DFT results

At the vdW-DF3-opt2 level, LiBiOTe in P3m1 shows a magnetic moment per atom of 0.0 μ_B/atom. According to r²SCAN+rVV10, LiCuSb2S4 in P21/m (remark: without LO-TO splitting) has a top zone-centre optical mode of 423 1/cm. At the r²SCAN with independent particles and HSE06's gap level, chalcopyrite CaGeN2 shows an ion-clamped dielectric constant within the independent-particle approximation (IPA) of 4.91, an Abbe number V_d of 26.4, a polarization-dependent absorption edge shift of 0.70 eV and an optical absorption coefficient α at 589 nm of 0.00 per μm. According to the Bethe-Salpeter equation (on r²SCAN's bands), MgTi2O2(PO4)2 in P-1 (gap: G0W0) has a BSE-calculated electron–hole binding energy of the lowest-lying spin-singlet exciton of 1.420 eV, an energy offset ΔE of the lowest optically bright exciton from the lowest singlet state of 422 meV, an offset above S_1 of the lowest singlet exciton that is not optically dark of 0.000 meV, a total oscillator strength density of the lowest-lying bright exciton of 2.08 per nm³, an oscillator strength of the first bright exciton along its strongest polarization direction of 6.3 per nm³ and an exciton singlet–triplet splitting of 40.0 meV.